First-principles data

Q: What does rev-vdW-DF2 give for the band of the rock of CH2 bonded to C and O (mixed with the O-C stretch of CH2 bonded to C and O; the 2nd highest in wavenumber of 3 such; one mode per cell) at the reacting site after the step O-HfCl3* + glycol → O-HfCl2(OCH2CH2OH)* + HCl (earlier: HfCl4 binds at O-H and loses Cl as HCl) on alpha-cristobalite SiO2 (101) surface carrying 4.9 × 10¹⁴ single silanols/cm² (in-plane cell area of 1.6 nm²) (remark: such values missed their lab check in r2SCAN+rVV10; the product may have lower forms)?
A: The harmonic wavenumber is 850 cm-1.